Task: estimate the SOGGA result for Ge1 Si1 Sn2 [Cm].
Answer: electronic DOS in a window of about ±0.4 eV centered on the Fermi energy 0.123 states/eV per atom and formation energy referenced to the Cmme phases of GeSi3 and GeSn3 65.73 meV per atom

Task: estimate the r²SCAN+D4 result for Al1 As2 In2 Sb1 [Imm2] (remark: doubtful: it includes the strain energy of another functional's geometry).
Answer: formation energy -0.34 eV atom⁻¹

Q: What does PET-OMat-S (machine-learned potential) give for platinum monoboride (PtB) [Cmcm] (remark: without LO-TO splitting)?
A: The highest-frequency Γ mode without LO–TO splitting is 721 cm⁻¹.

Task: estimate the GAM result for Ba4Ge2SeS7 [P1] (on the lattice of Ba4Si2SeS7).
Answer: computed bandgap energy 2.48 eV

Task: estimate the PET-OMAD-S (machine-learned potential) result for Cu4 Ge1 S6 Sn1 [Cm].
Answer: bulk modulus B_0 78 GPa

Task: estimate the DFT (LDA) result for Be1 Cd1 S1 Se1 [Pmc2_1].
Answer: electron effective mass m* 0.18 mₑ

Q: What does DFT (LDA) give for S1 Zr2 [P6_3/mmc]?
A: The min. optical phonon freq. at Γ (imag. as negative) is 76.67 cm⁻¹.

Task: estimate the MS1 result for Au1 Ni4 [R-3m].
Answer: total magnetic moment per atom 0.63 μ_B/atom